Within DFT (r2SCAN), Nb impurity at the (21-31) twin boundary of hcp Ru (most compressed Ru substitutional site, solute coverage 1/0.93 nm⁻²) (remark: this method missed its lab check) is found to have a segregation energy from a substitutional site in bulk Ru (negative if bound) of 0.16 eV.